Within r2SCAN, AlTi₃O (Pm3̄m) is found to have a crystallographic density Dx of 4.47 g/cc, an E_hull (compound itself excluded from the hull) of 85 meV per atom, an atomization energy per atom of 5.40 eV/atom and a Fermi-level density of states of 0.99 per eV per atom.
Within PBEsol, Ag₂Na₂Br₃Cl (P4/mmm) is found to have a crystallographic density Dx of 4.79 g/cc.
Within r2SCAN, Be₂Ir₃La (P6/mmm) is found to have a crystallographic density Dx of 13.49 g/cc, an E_hull (compound itself excluded from the hull) of -1 meV per atom, an atomization energy per atom of 6.18 eV/atom and a Fermi-level density of states of 0.49 per eV per atom.
LaCs₂I₃Br₂ (Cmcm) was studied in r2SCAN, where its crystallographic density Dx equals 4.53 g/cc, its E_hull (compound itself excluded from the hull) equals 92 meV per atom and its atomization energy per atom equals 3.35 eV/atom.
Within r2SCAN, CsTl7 (R-3m) is found to have a crystallographic density Dx of 9.24 g/cc, an E_hull (compound itself excluded from the hull) of 58 meV per atom, an atomization energy per atom of 1.93 eV/atom and a Fermi-level density of states of 0.44 per eV per atom.
Within r2SCAN, AuCa₂SiI (R3m) is found to have a crystallographic density Dx of 5.26 g/cc, an E_hull (compound itself excluded from the hull) of -28 meV per atom, an atomization energy per atom of 3.81 eV/atom and a Fermi-level density of states of 0.25 per eV per atom.
Within r2SCAN, Ti3WRu4 (Im-3m) is found to have a crystallographic density Dx of 10.46 g/cc, an atomization energy per atom of 6.44 eV/atom and a Fermi-level density of states of 0.876 per eV per atom.
ZnOHBr (P2₁) was studied in r²SCAN+rVV10, where its crystallographic density Dx equals 3.96 g/cc and its atomization energy per atom equals 3.26 eV/atom.
ZrOI₂ (Immm) was studied in r²SCAN+rVV10, where its crystallographic density Dx equals 5.07 g/cc, its E_hull (compound itself excluded from the hull) equals 170 meV per atom and its atomization energy per atom equals 4.85 eV/atom.
PtBiI (P3̄m1) (spin-unpolarized) was studied in r²SCAN+D4, where its crystallographic density Dx equals 10.13 g/cc and its Fermi-level density of states equals 0.322 per eV per atom.
Within r2SCAN, Ag3Pt2(CN)7 (P1) (no spin) is found to have a crystallographic density Dx of 3.33 g/cc and an atomization energy per atom of 5.29 eV/atom.
ScCO3(OH) (C2/m) was studied in r²SCAN+D4, where its crystallographic density Dx equals 2.34 g/cc and its E_hull (compound itself excluded from the hull) equals 73 meV per atom.
Within r²SCAN+D4, ZrCl₂F (Cmcm) is found to have a crystallographic density Dx of 3.13 g/cc, an E_hull (compound itself excluded from the hull) of 150 meV per atom and a Fermi-level density of states of 0.09 per eV per atom.
InIr₄Sb₁₂ (Im3̄) was studied in r2SCAN, where its crystallographic density Dx equals 9.44 g/cc, its E_hull (compound itself excluded from the hull) equals 55 meV per atom, its atomization energy per atom equals 3.95 eV/atom and its Fermi-level density of states equals 0.35 per eV per atom.
Ca3Zn2Ga2 (C2/m) was studied in r²SCAN+rVV10, where its crystallographic density Dx equals 4.03 g/cc, its E_hull (compound itself excluded from the hull) equals 13 meV per atom, its atomization energy per atom equals 2.73 eV/atom and its Fermi-level density of states equals 0.38 per eV per atom.
Measurements on CuScSi (P-62m) find a density of 4.85 g/cm³ (Fe2P type, X-ray density, X-ray powder diffraction). Within r2SCAN, CuScSi (P6̄2m) is found to have a crystallographic density Dx of 4.90 g/cc, an E_hull (compound itself excluded from the hull) of -46 meV per atom, an atomization energy per atom of 4.89 eV/atom and a Fermi-level density of states of 0.16 per eV per atom.
Within PBEsol, Al₂Au₂La (I4/mmm) is found to have a crystallographic density Dx of 9.47 g/cc and a Fermi-level density of states of 0.49 per eV per atom.
In experiments on IrO2 (tetragonal, P42/mnm), the density is 11.66 g/cm³. IrO₂ (P3̄m1) was studied in vdW-DF3-opt2, where its crystallographic density Dx equals 10.56 g/cc, its E_hull (compound itself excluded from the hull) equals 293 meV per atom and its Fermi-level density of states equals 0.96 per eV per atom.
Hg₂Pr (P6/mmm) was studied in r2SCAN, where its crystallographic density Dx equals 11.64 g/cc, its E_hull (compound itself excluded from the hull) equals -21 meV per atom and its Fermi-level density of states equals 0.65 per eV per atom.
Within r2SCAN, AuEr (Pm3̄m) is found to have a crystallographic density Dx of 13.66 g/cc, an E_hull (compound itself excluded from the hull) of 31 meV per atom and a Fermi-level density of states of 0.45 per eV per atom.
GaMoRu₂ (Fm3̄m) was studied in r2SCAN, where its crystallographic density Dx equals 10.79 g/cc, its atomization energy per atom equals 5.44 eV/atom and its Fermi-level density of states equals 0.545 per eV per atom.
Within r2SCAN, ScPd2Ge2 (I4/mmm) is found to have a crystallographic density Dx of 7.77 g/cc, an E_hull (compound itself excluded from the hull) of 88 meV per atom, an atomization energy per atom of 4.66 eV/atom and a Fermi-level density of states of 0.58 per eV per atom.
Within r²SCAN+rVV10, CrPSe₃ (C2/m) is found to have a crystallographic density Dx of 4.78 g/cc, an E_hull (compound itself excluded from the hull) of 71 meV per atom, an atomization energy per atom of 3.48 eV/atom and a Fermi-level density of states of 0.36 per eV per atom.
Measurements on BN (phase not stated) find a density of 2.18 g/cm³ (polycrystal, pyrolytic BN, zero porosity) and a cohesive energy of 6.68 eV per atom (heats of formation). Within r2SCAN, BN (P-6m2) is found to have a crystallographic density Dx of 2.03 g/cc, an E_hull (compound itself excluded from the hull) of 8 meV per atom and an atomization energy per atom of 6.86 eV/atom.
Bi₂Pd₂Ba (P4/nmm) was studied in r²SCAN+rVV10, where its crystallographic density Dx equals 9.79 g/cc, its E_hull (compound itself excluded from the hull) equals -52 meV per atom, its atomization energy per atom equals 3.94 eV/atom and its Fermi-level density of states equals 0.53 per eV per atom.
TlICl (R3̄m) was studied in r²SCAN+rVV10, where its crystallographic density Dx equals 4.70 g/cc and its atomization energy per atom equals 2.42 eV/atom.
Within r2SCAN, CdAg₂Th (Fm3̄m) is found to have a crystallographic density Dx of 10.32 g/cc, an E_hull (compound itself excluded from the hull) of 7 meV per atom, an atomization energy per atom of 3.34 eV/atom and a Fermi-level density of states of 0.43 per eV per atom.
Ba₃Tl₄S₅ (P3̄m1) was studied in r²SCAN+rVV10, where its crystallographic density Dx equals 6.18 g/cc, its E_hull (compound itself excluded from the hull) equals 12 meV per atom and its atomization energy per atom equals 4.04 eV/atom.
Bi₂ReZr₃Hf₃ (Ama2) was studied in r2SCAN, where its crystallographic density Dx equals 11.53 g/cc, its E_hull (compound itself excluded from the hull) equals 19 meV per atom, its atomization energy per atom equals 5.70 eV/atom and its Fermi-level density of states equals 0.59 per eV per atom.
In experiments on H2MoO4 (phase not stated), the density is 3.112 g/cm³. Within r²SCAN+rVV10, MoO₃·H₂O (P2₁) (spin-unpolarized) is found to have a crystallographic density Dx of 3.59 g/cc and an atomization energy per atom of 4.79 eV/atom.
Ni3Si7P10 (C2) was studied in r2SCAN, where its crystallographic density Dx equals 3.28 g/cc, its E_hull (compound itself excluded from the hull) equals 25 meV per atom, its atomization energy per atom equals 4.31 eV/atom and its Fermi-level density of states equals 0.09 per eV per atom.
Experimentally, K2O2 (Cmce) has a density of 2.4 g/cm³. K₂O₂ (Cmce) was studied in r²SCAN+rVV10, where its crystallographic density Dx equals 2.48 g/cc, its E_hull (compound itself excluded from the hull) equals -99 meV per atom and its atomization energy per atom equals 3.11 eV/atom.